Crystal & Symmetry & Functional & Formation energy [eV per atom] \\
\hline
CrPd15Sn4 & P4/mmm & r²SCAN & -0.4 \\
NiAu2Zn4 & I4/mmm & r²SCAN & -0.2 \\
EuRh(PO4)2 & C2/m & r²SCAN & -2.3 \\
C10H9BrN2O3 & P-1 & r2SCAN+rVV10 & -0.2 \\
K8Bi2Se & Immm & r2SCAN+rVV10 & -0.7 \\
YTiMnSi2 & I-4m2 & r²SCAN & -0.7 \\
ZrNi5P & P4/mmm & r²SCAN & -0.5 \\
CsLi2SbI6 & R-3 & r2SCAN+rVV10 & -1.0 \\
Ba4Pt3Ga & Pmm2 & r²SCAN & -0.8 \\
Y4SiAsS2 & P2/m & r²SCAN & -1.9 \\
Ag5Rh2F12 & C2/m & r²SCAN & -1.4 \\
Co2Al2Ge & P-3m1 & r²SCAN & -0.3 \\
Y2IrGeSi & C2/m & r²SCAN & -1.1 \\
La2NiIrGe4 & Amm2 & r²SCAN & -0.8 \\
ordered Hf0.5Zr1.5BiAs & P3m1 & r²SCAN & -0.9 \\
C-type InP3O9 & Cc & r²SCAN & -2.3 \\
ScTi2Co2 & I4/mmm & r²SCAN & -0.2 \\
ordered KTe0.5S1.5 & P2_1/c & r2SCAN+rVV10 & -0.9 \\
CaAg2Se2 & P-3m1 & r²SCAN & -1.0 \\
Ta4RhSi & P4/mcc & r²SCAN & -0.4 \\
Cs3Sm(PO4)2 & P-3m1 & r²SCAN & -2.8 \\
Rh7Ir2 & P-31m & r²SCAN & 0.0 \\
Rb4ZnSb2 & R-3m & r2SCAN+rVV10 & -0.5 \\
Au2CuGa & Amm2 & r²SCAN & -0.1 \\
La2Pd3ZnP4 & P-4m2 & r²SCAN & -1.0 \\
InTiSe2 & R3m & r²SCAN & -1.0 \\
AlS (aluminum monosulfide) & P6_3/mmc & r2SCAN+rVV10 & -1.0 \\
Mn2Co4Ga2C & I4/mmm & r²SCAN & -0.2 \\
MoMnPt6 & P4/mmm & r²SCAN & -0.4 \\
AlRuF6 & R-3 & r²SCAN & -2.8 \\
CuMn5O12 & C2/m & r2SCAN+U+rVV10 & -1.5 \\
MgNi6Sb & Pmm2 & r²SCAN & -0.1 \\